First-principles data

Ta4SiTe4 in Pbam
functional: r2SCAN+rVV10
elongation of the Wulff shape: 8.36
equilibrium morphology flatness: 1.068
Wulff area fraction of the main facet family: 56 %
average surface energy of the equilibrium crystal shape: 0.23 J m⁻²
formation energy of a 5-nanometer particle: -0.502 eV atom⁻¹
particle sphericity from the Wulff construction: 0.61

Nb2W5Mo5 in C2/m
functional: DFT (r2SCAN)
elongation of the Wulff shape: 1.01
equilibrium morphology flatness: 1.02
average surface energy of the equilibrium crystal shape: 3.25 J m⁻²
formation energy of a 5-nanometer particle: 0.351 eV atom⁻¹

PdTl2As in R3m
functional: DFT (r2SCAN)
elongation of the Wulff shape: 1
equilibrium morphology flatness: 3.86
Wulff area fraction of the main facet family: 64 %
average surface energy of the equilibrium crystal shape: 0.266 J m⁻²
formation energy of a 5-nanometer particle: -0.110 eV atom⁻¹

Ca2Pd2Si in C2/c
functional: r2SCAN+rVV10
elongation of the Wulff shape: 1.07
equilibrium morphology flatness: 1.05
Wulff area fraction of the main facet family: 19 %
average surface energy of the equilibrium crystal shape: 1.114 J m⁻²
formation energy of a 5-nanometer particle: -0.609 eV atom⁻¹
particle sphericity from the Wulff construction: 0.96